1. a 2-atom Nb cluster on α-cristobalite SiO2(101) with 4.9 F per nm²: r2SCAN+rVV10 (remark: this method missed its lab check; reactions weren't searched for, so a lower one may exist) energy difference E(surface bonds broken) − E(lowest intact form) -1.02 eV
2. 6-atom Rh cluster on CH3-terminated Si(111), with one CH3 per top-layer Si atom: r2SCAN+rVV10 (remark: this method missed its lab check; reactions weren't searched for, so a lower one may exist) energy difference E(surface bonds broken) − E(lowest intact form) 14.17 eV
3. a 5-atom Pt cluster on hydroxylated monoclinic HfO2(-111), with 2.3 terminal OH and 2.3 bridging OH per nm²: r2SCAN+rVV10 (remark: this method missed its lab check; reactions weren't searched for, so a lower one may exist) energy difference E(surface bonds broken) − E(lowest intact form) 0.07 eV